Computed values

Within r²SCAN+U, CaFe16Ge7O32 (space group Cm) (remark: the magnetic order is undecided) is found to have a magnetization M of 0.00 μB per atom.
An Ag_i center in Lu7InCr12O48 (space group C2) was studied in DFT (r2SCAN) (remark: may include the filling of a band), where its binding energy of an extra silver atom to the host lattice equals 0.11 eV.
CsMgBi (space group P4/nmm) (elements: metals) was studied in DFT (r2SCAN), where its minimum swap energy ΔE_swap over pairs of unlike atoms equals 3.93 eV.
Within DFT (r2SCAN), the (001) surface plane of TiTa2Nb2Ni14Te (space group I-4m2) (spin polarisation off) is found to have a surface energy γ of 0.06 J/m^2.
The (10-1) surface plane of Mg7MoInSn7Sb16 (space group P1) was studied in r²SCAN+rVV10, where its surface energy γ equals 0.51 J/m^2.
Within DFT (r2SCAN), NiZr8As4Te8 (space group R3m) is found to have a mean atomic volume of 26.5 Å³/atom.
Within DFT (r2SCAN), RbK2PrV2O8 (space group P-3m1) is found to have a mean atomic volume of 17.7 Å³/atom.
Within hybrid DFT (HSE06), SrMn2F6 (space group P-31m) is found to have a calculated minimum direct energy gap of 4.84 eV, a ρ of 3.73 g/cc and an energy above the convex hull of competing phases of 23 meV atom⁻¹.
Cu3Hf2Ta2O12 (space group Pn-3) was studied in r²SCAN+U, where its shear modulus G equals 107 GPa and its Young's modulus of elasticity equals 278 GPa.
Within DFT (r2SCAN), the (411) surface plane of Zr4NbGe3 (space group I4/mcm) is found to have a surface energy γ of 1.89 J/m^2.
Within evGW0, Li3MgCd2Te3Br3 (space group Pmn2_1) is found to have a calculated energy band gap of 2.79 eV.
Within DFT (r2SCAN), LuNb3O6 (space group P63/mcm) is found to have a magnetization M of 0.00 μB per atom.